When triclinic Al$_2$O$_3$S$_3$Si$_2$ (No. 1) is calculated with SevenNet-l3i5 (machine-learned potential) (remark: doubtful: the cell and its end members may not have kept one structure), the energy of mixing from AlSiO3 and AlSiS3 in the P-31m structure is 86.40 meV/atom.